With r2SCAN+rVV10, we obtain for FeSbO4 (space group I4_1md) ((001) in-plane biaxial strain of +2.4%, no out-of-plane cell relaxation) a net magnetization of 0.00 μ_B/atom.

Calculations on Co10NiPtAl4 (space group Imm2) (-4.5% uniaxial strain along [100], other dimensions held) with r2SCAN (remark: doubtful: the cells may be in different spin or electronic states, so their differences needn't come from the stated change) yield a net magnetization of 0.90 μ_B/atom.

Calculations on V3Fe4 (space group I4/mmm) (+1% (001) biaxial strain) with PBEsol (remark: doubtful) yield a net magnetization of 0.88 μ_B/atom.

Calculations on VPtS4 (space group P-3m1) with SCAN yield a net magnetization of 0.17 μ_B/atom.

With HSE06, we obtain for SbNi2GaO6 (space group R3) a net magnetization of 0.00 μ_B/atom.

With HLE17, we obtain for RbAgRuCl6 (space group P312) (on the lattice of KAgRuCl6) a net magnetization of 0.22 μ_B/atom.

With HISS, we obtain for LuFeZn4 (space group F-43m) (remark: doubtful: the run may have ended in a false, metastable or unconverged electronic or spin state) a net magnetization of 0.23 μ_B/atom.

Calculations on Fe2Co3Ga (space group P-3m1) with TM yield a net magnetization of 1.64 μ_B/atom.

Calculations on Mn2Co3Pt4Ni3 (space group P2/m) (+1.5% (001) biaxial strain) with r2SCAN yield a net magnetization of 1.42 μ_B/atom.

With LDA, we obtain for HgCr2O4 (space group I4_1/amd) ((100) in-plane biaxial strain of -3%, no out-of-plane cell relaxation) a net magnetization of 0.00 μ_B/atom.

Calculations on CsMnSb (space group P4/nmm) (constrained to the RbMnSb lattice) with DD-r2SCANH yield a net magnetization of 0.00 μ_B/atom.

With PBEsol, we obtain for UCo4In (space group F-43m) (remark: doubtful) a net magnetization of 0.08 μ_B/atom.